DFT results

wurtzite beryllium monoxide, Ta in an interstitial position (Ta_i) by r2SCAN (remark: the guest may have taken a host atom's site; this charge state isn't settled; may be far off, from a poor partition) => Bader charge on Ta for defect charge state q = +4 2.45 e, Bader charge on Ta for defect charge state q = +3 1.96 e, Bader charge on Ta for defect charge state q = +2 1.56 e, Bader charge on Ta for defect charge state q = +1 0.80 e
ordered Mg0.25Zn0.75Se (P-43m), Ta dopant on a Mg site (Ta_Mg), atomically ordered alloy by r2SCAN => Bader charge on Ta for defect charge state q = +3 1.93 e, Bader charge on Ta for defect charge state q = +2 1.75 e, Bader charge on Ta for defect charge state q = +1 1.51 e